{"compound": "Ca2PtTiO6 (calcium platinum titanium oxide)", "space_group": "P21/c", "system": "point defect V_O^{×}", "method": "r2SCAN meta-GGA", "change in net magnetic moment per vacancy [μB]": 0.00}
{"compound": "Ca2CrNbO6", "space_group": "P21/c", "system": "(10-1) surface", "method": "DFT (PBEsol)", "surface energy per unit area [J/m^2]": 1.42}
{"compound": "AgZnInTe3 (silver zinc indium telluride)", "space_group": "Cm", "method": "HSEsol", "V/N [Å3/atom]": 31.1}
{"compound": "MgZr2O5 (magnesium zirconium oxide)", "space_group": "Cmcm", "method": "r2SCAN meta-GGA", "density [g/cm^3]": 4.42, "E_hull (compound itself excluded from the hull) [meV per atom]": 54, "cohesive energy per atom [eV/atom]": 6.91}